Computed values

Compound; Space group; Method; Electron band mass [m_e]
trigonal Cs₃RbOs₂O₈; P3̄m1; r2SCAN; 15.00
monoclinic SrLu₂F₈; C2/m; r2SCAN; 0.66
monoclinic KPbVO₅; C2/c; r2SCAN; 0.95
RbUBr4; C2/c; r2SCAN+U; 0.24
rhombohedral CdGaSbTe; R3m; r2SCAN+rVV10; 0.04
monoclinic ErSbO₄; P2₁/c; r2SCAN; 0.50
tetragonal K₂ZnSnO₄; I4̄; r2SCAN; 0.41
monoclinic Rb₆IBr₂Cl₃; C2/m; r2SCAN+rVV10; 0.40
monoclinic C₆H₁₆Cl₄N₂Pb; P2₁/c; r2SCAN+rVV10; 0.61
rhombohedral NaTl₃MnCl₆; R3̄c; r2SCAN+U+rVV10; 1.10
orthorhombic Br; Cmce; r2SCAN+rVV10; 2.30
orthorhombic TlCu₂Br₂Cl; Cmcm; r2SCAN+rVV10; 0.63